transition-state theory on rev-vdW-DF2//r2SCAN+rVV10 run on non-crystalline HfO₂ (OH coverage 6.7 nm⁻²) carrying the Mo(cht)(CO)₂* fragment of Mo(cht)(CO)₃ → Mo(cht)(CO)₂* + CO, reaction Mo(cht)(CO)2* + H2 → MoH(cht)(CO)2* + H* (with that H on an atom that held the fragment, with further changes of bonds), surface cell area 1.19 nm², p = 10 Pa (remark: not checked against measurements; one patch of a glass that a learned potential made; other bonds change too; the precursor's own reaction is doubtful; the product can fall back, so it assumes a further step that takes 1 s; the reference surface relaxed to a lower form; the saddle may be that of another motion; the surface rearranged as it relaxed; with estimated vibrations) finished: log10 of the net turnover frequency in s⁻¹ at 150 °C, neglecting competing reactions = -16.3, log10 of the net turnover frequency in s⁻¹ at 250 °C, neglecting competing reactions = -15.2, log10 of the net turnover frequency in s⁻¹ at 350 °C, neglecting competing reactions = -14.5, log10 of the net turnover frequency in s⁻¹ at 450 °C, neglecting competing reactions = -14.0
rev-vdW-DF2//r2SCAN+rVV10 run on TiN(111), with a full layer of O in the places of the next N, and H on one O in three, reaction O-H* + Hf(OtBu)4 → O-Hf(OtBu)3* + tBuOH (Hf(OtBu)4 = tetrakis(tert-butoxo)hafnium), 1.62 nm² cell (remark: not checked against measurements; the gaseous product is hardly bound there) finished: adsorbed-product state energy with respect to the isolated reactants = -1.23 eV